First-principles data

formula  symmetry  case  functional  remark  result  experiment
ZnMgSSe  R3m  -  GGA-PBEsol  -  directionally averaged hole effective mass (harmonic mean) 0.415 m_0  -
Ag2Pd3  P4/mmm  ε_biax = +2% in the (001) plane, all other strains zero  r²SCAN  -  mean nearest-neighbour (NN) spacing 2.832 Å; smallest first-neighbour distance of palladium 2.786 Å; maximum first-shell bond length around palladium 2.873 Å  -
arsenic pentachloride (AsCl5)  P63/mmc  in the SbCl5 lattice  rev-vdW-DF2  doubtful  directionally averaged hole effective mass (harmonic mean) 4.436 m_0  -
β-beryllia  -  (001) in-plane biaxial strain of -1%  PET-OMAD-S+D3(BJ) (machine-learned potential)  without LO-TO splitting  highest-frequency Γ mode without LO–TO splitting 977 1/cm  unstrained BeO (bromellite, P63mc): highest zone-centre phonon 1097 cm⁻¹ (Raman)